Simulation summary

Crystal	Case	Functional	Remark	E(triplet) − E(singlet) [eV]
isolated slab with 8 metal-atom layers built from bulk ferroelectric Pca21 ZrO₂ in the (101) orientation	polar axis along c, 3 O per surface replaced by 2 F each, per 37 Å² cell	r2SCAN+rVV10	not checked against measurements; only metastable; rough	4.6
a free-standing (111) film of 5 cation layers cut from polar orthorhombic (Pca21) HfO2	polar axis c, with 1 × (O added as a peroxide) on each face per 45 Å² cell	r2SCAN+rVV10	not checked against measurements; rough	3.1
free-standing (1̄01) slab of monoclinic (P21/c) Hf₀.₅Zr₀.₅O₂ with 8 cation layers	35 Å² in-plane cell with alternate Hf and Zr layers, 3 O replaced by 3 × 2 F at each of the two surfaces	r2SCAN+rVV10	not checked against measurements; rough	4.9